Computed values

Task: estimate the RPBE at r2SCAN's lattice result for a Si substitutional on Al next to a Ge substitutional on Al in α-Al$_{2}$O$_{3}$ (R-3c, no. 167) (charge -2, C3 symmetry).
Answer: average distance between the defect Si atom and 3 neighboring O atoms 1.640 Å